First-principles data

HSE06 on r²SCAN+rVV10 geometries run on scandium-doped wurtzite GaN (41.7% of cation sites) with dopants only in alternate basal planes, σ = 0, Ga28Sc20N48 cell, uniform +P → layered hexagonal → −P switching (remark: not checked against measurements) finished: barrier height for polarization switching = 160.3 meV per formula unit
DFT-LDA run on polar o-ZrO2 with 6.25% of the cations replaced by Sc and 1.56% of the O sites left vacant as compensation, (111) film with εxx = εyy = 0% in the film plane, one Zr30Sc2O63 SQS supercell, homogeneous reversal, former spacer layers carrying the polarization afterwards and former polar layers acting as spacers (remark: not checked against measurements) finished: barrier height for polarization switching = 33.0 meV per formula unit, energy of the polarization-reversed state with respect to the starting state, for a fixed dopant arrangement = 14.2 meV per formula unit, half of the polarisation reversal 2P_s along the c-axis = 51.9 μC/cm²
r²SCAN+rVV10 run on C-substituted Pca2₁ ZrO2, 6.25% of cation sites, zero stress, one Zr30C2O64 SQS supercell, coherent switching path through the t-phase (remark: not checked against measurements; the tetragonal structure is distorted) finished: barrier height for polarization switching = 102.9 meV per formula unit, energy of the polarization-reversed state with respect to the starting state, for a fixed dopant arrangement = -0.6 meV per formula unit, half of the polarisation reversal 2P_s along the c-axis = 49.7 μC/cm²
DFT-LDA run on polar orthorhombic (Pca21) Hf0.5Zr0.5O2 with Ba on 3.12% of the cation sites and compensating vacancies on 1.56% of the O sites, stress-free, one quasi-random Zr16Hf15BaO63 cell, uniform polarization reversal through the tetragonal structure (remark: not checked against measurements) finished: barrier height for polarization switching = 60.5 meV per formula unit, energy of the polarization-reversed state with respect to the starting state, for a fixed dopant arrangement = 47.9 meV per formula unit, half of the polarisation reversal 2P_s along the c-axis = 50.0 μC/cm²
r²SCAN+rVV10 run on polar Pca2₁ HfO2 with cation-site fractions of 3.12% La and 3.12% Ta, zero external stress, single Hf30LaTaO64 SQS cell, concerted ferroelectric switching by O migration across the cation layers via Pbcm (remark: not checked against measurements) finished: barrier height for polarization switching = 160.4 meV per formula unit, energy of the polarization-reversed state with respect to the starting state, for a fixed dopant arrangement = 0.3 meV per formula unit, half of the polarisation reversal 2P_s along the c-axis = 68.0 μC/cm²
r²SCAN run on Ge-substituted Pca2₁ ZrO2, 6.25% of cation sites, (111) film with εxx = εyy = -2% in the film plane, one Zr30Ge2O64 SQS supercell, homogeneous reversal, former spacer layers carrying the polarization afterwards and former polar layers acting as spacers (remark: not checked against measurements; probably an upper bound) finished: barrier height for polarization switching = 3.9 meV per formula unit
GGA-PBEsol run on polar orthorhombic (Pca21) HfO2 with Al on 6.25% of the cation sites, Sc on 6.25% of the cation sites and compensating vacancies on 3.12% of the O sites, stress-free, one quasi-random Hf28Al2Sc2O62 cell, lowest unconstrained path found for polarization reversal in 32 formula units (remark: not checked against measurements) finished: barrier height for polarization switching = 13.6 meV per formula unit
HSE06 on r²SCAN+rVV10 geometries run on polar orthorhombic (Pca21) Hf0.5Zr0.5O2 with Gd on 12.5% of the cation sites, Ti on 6.25% of the cation sites and compensating vacancies on 3.12% of the O sites, stress-free, one quasi-random Hf13Zr13Gd4Ti2O62 cell, uniform polarization reversal with oxygen crossing the cation planes, through Pbcm (remark: not checked against measurements; the polar phase is strongly distorted) finished: barrier height for polarization switching = 154.1 meV per formula unit
r²SCAN run on polar orthorhombic (Pca21) HfO2, (011) film at -2% biaxial strain, lowest unconstrained path found for polarization reversal in 32 formula units (remark: not checked against measurements; the path passes a structure below both polar states) finished: barrier height for polarization switching = 25.0 meV per formula unit
r²SCAN+rVV10 run on polar orthorhombic (Pca21) HfO2 with La on 12.5% of the cation sites and compensating vacancies on 3.12% of the O sites, stress-free, one quasi-random Hf28La4O62 cell, uniform polarization reversal with oxygen crossing the cation planes, through Pbcm (remark: not checked against measurements; includes an atom's hop to another site) finished: barrier height for polarization switching = 184.9 meV per formula unit, energy of the polarization-reversed state with respect to the starting state, for a fixed dopant arrangement = 55.2 meV per formula unit, half of the polarisation reversal 2P_s along the c-axis = 74.2 μC/cm²
GGA-PBEsol run on polar orthorhombic (space group No. 29) Hf0.5Zr0.5O2 co-substituted with Y (6.25% of cation sites) and Sc (6.25% of cation sites) plus compensating O-site vacancies (3.12% of O sites), zero external stress, single Hf14Zr14Y2Sc2O62 SQS cell, concerted ferroelectric switching by O migration across the cation layers via Pbcm (remark: not checked against measurements; the polar phase is strongly distorted) finished: barrier height for polarization switching = 171.3 meV per formula unit, energy of the polarization-reversed state with respect to the starting state, for a fixed dopant arrangement = 20.1 meV per formula unit, half of the polarisation reversal 2P_s along the c-axis = 77.1 μC/cm²
DFT-LDA run on Ti-substituted Pca2₁ ZrO2, 6.25% of cation sites, (001) thin film, in-plane biaxial strain +1%, one Zr30Ti2O64 quasirandom supercell, homogeneous ferroelectric switching with the path passing through the tetragonal polymorph (remark: not checked against measurements; the tetragonal structure is distorted) finished: barrier height for polarization switching = 30.4 meV per formula unit, energy of the polarization-reversed state with respect to the starting state, for a fixed dopant arrangement = 2.5 meV per formula unit, half of the polarisation reversal 2P_s along the c-axis = 52.9 μC/cm²
HSE06 on r²SCAN+rVV10 geometries run on wurtzite-structure Al0.67Sc0.33N with 8.33% of its cation sites occupied by La, (0001)-oriented film at 0% biaxial strain, single Al28Sc16La4N48 special quasirandom structure, lowest unconstrained polarization-switching path found for 48 formula units (remark: not checked against measurements) finished: barrier height for polarization switching = 56.1 meV per formula unit
GGA-PBEsol run on wurtzite-structure AlN with 25% of its cation sites occupied by Sc, (0001)-oriented film at +3% biaxial strain, single Al36Sc12N48 special quasirandom structure, lowest unconstrained polarization-switching path found for 48 formula units (remark: not checked against measurements) finished: barrier height for polarization switching = 49.1 meV per formula unit
r²SCAN run on Ti-substituted Pca2₁ HfO2, 18.8% of cation sites, stress-free, one Hf26Ti6O64 SQS, most favourable unconstrained ferroelectric reversal path identified in a cell of 32 f.u. (remark: not checked against measurements; the saddle is unconfirmed) finished: barrier height for polarization switching = 8.3 meV per formula unit
HSE06 on r²SCAN+rVV10 geometries run on polar orthorhombic (Pca21) HfO2 with Sr on 3.12% of the cation sites and compensating vacancies on 1.56% of the O sites, (001) film at +3% biaxial strain, one quasi-random Hf31SrO63 cell, uniform polarization reversal with the polar and spacer layers swapping roles (remark: not checked against measurements; the path passes a structure below both polar states; may be too low, as this method's own top may lie elsewhere) finished: barrier height for polarization switching = 5.7 meV per formula unit